Simulation summary

RbPd2F5 (space group Imma, #74), neutral V(Pd) (4-fold site), 32 atoms per supercell / optB88-vdW / DOS near E_F (about ±0.4 eV) 0.353 states/eV per atom
VMo (space group Pm-3m), (110) surface, 6.4 Å film / r²SCAN+rVV10 / DOS near E_F (about ±0.2 eV) 1.188 states/eV per atom
Ti3SnN (space group Cmcm, #63), neutral V(Sn), pure-element reservoirs, 30-atom supercell / PET-OMAD-S (machine-learned potential) / formation energy E_f 2.7 eV
MgRh4ZnGa2 (space group P4/mmm, #123), Hg(Zn), substitution level 1/4 / GGA-PBEsol / DOS near E_F (about ±0.4 eV) 0.327 states/eV per atom
Ta3V3Co10 (space group Imm2, #44) / PET-OMat-S (machine-learned potential) / polycrystalline transverse sound velocity 2.656 km/s / Debye temperature derived from elastic moduli 385.0 K
TiNbC (space group R-3m, #166), neutral V(Nb), 24 atoms per supercell / r²SCAN / mean radial displacement of the defect's first coordination shell (positive outward) 0.043 Å / maximum host-atom displacement 0.118 Å
Zr2Ta3WC6 (space group P-3m1, #164) / r²SCAN+rVV10 / DOS near E_F (about ±0.4 eV) 0.301 states/eV per atom
FeCo9 (space group P-6m2, #187) / OFR2 (remark: doubtful: it includes the strain energy of another functional's geometry) / formation energy per atom 0.0 eV per atom
IrPd2Zn5 (space group I4/mmm), (100) surface, 3.9 Å film / HSE / electron work function 4.2 eV
CoNi3Al4 (space group Pmmm, #47) / HSE03 (remark: doubtful: the cells may be in different spin or electronic states, so their differences needn't come from the stated change) / DOS near E_F (about ±0.4 eV) 0.314 states/eV per atom
Ba5Sr2Au2 (space group P-3m1), neutral O interstitial, 36-atom cell, from the pure elements / MACE-MPA-0 (machine-learned potential) / formation energy E_f -5.5 eV
ZrSi2O6 (space group C2/c, #15), (001)-oriented surface, 7.6 Å thick film / HSE / ionisation energy 7.6 eV